PtAlSn [F-43m]
functional: PBEsol
density of states within about 0.2 eV of the Fermi energy: 0.353 states/eV per atom
average band velocity magnitude at E_F: 9.506 10⁵ m/s
G_H: 35.97 GPa
E_Hill: 98.55 GPa
elastic stiffness constant C11: 169.2 GPa
elastic stiffness constant C12: 104.6 GPa

In6AlAs6Sb [R3m]
functional: r2SCAN
average volume per atom: 28.6 Å³ per atom

Zn6Ru2Cd3Ca [R3m, No. 160]
functional: PET-OMAD-S (machine-learned potential)
G_H: 37.21 GPa
E_Hill: 99.47 GPa
frequency of the highest optical mode at Γ in the computed cell: 286.1 cm-1
Ca2RuZn3–Cd2RuZn3 mixing energy (R-3m endmembers as reference): -30.91 meV atom⁻¹
Poisson's ratio ν_H in the Hill approximation: 0.337
polycrystalline P-wave velocity: 4.271 km s⁻¹

ZnCdTe2 [P-4m2], 1 + 1 superlattice
functional: bond-order (force field)
average volume per atom: 30.6 Å³ per atom

BiFrF6 [R-3, No. 148]
functional: HSE06
calculated E_g: 5.55 eV

Li3YSc2S3Te3 [P31m], +1.6% biaxial strain in the (10-10) plane, other dimensions held
functional: vdW-DF3-opt2
calculated E_g^dir: 1.479 eV

BaSI [Immm]
functional: PET-MAD-S 1.6 (machine-learned potential)
average volume per atom: 40.0 Å³ per atom

ZrGeSiN4 [Imma, No. 74]
functional: MS0
remark: doubtful
hole effective mass (harmonic mean over directions): 0.692 m_e

AuNa4IBrCl [P2/m, No. 10], +1.6% uniaxial strain along [001], other dimensions held
functional: r2SCAN
ε_s: 7.4

NaK3C4N4 [Fmm2, No. 42]
functional: vdW-DF3-opt1
remark: doubtful: the cell and its end members may not have kept one structure
NaCN–KCN mixing energy (Pmmn endmembers as reference): 8.065 meV atom⁻¹

CuZrGe [P-62m, No. 189]
functional: PBEsol
bulk modulus: 145 GPa

RbTlS2 [P-6m2]
functional: r2SCAN
average volume per atom: 32.4 Å³ per atom